Calculated properties

r²SCAN run on Hf2ZrAu in P4/mmm finished: cell volume per atom = 21.0 Å^3/atom
r²SCAN run on LaMgIn in Imma finished: cell volume per atom = 27.1 Å^3/atom
r²SCAN run on Mg₅Ni₆Ga in Immm finished: cell volume per atom = 13.4 Å^3/atom
r2SCAN+rVV10 run on SrTeSe₂ in Pm finished: cell volume per atom = 30.4 Å^3/atom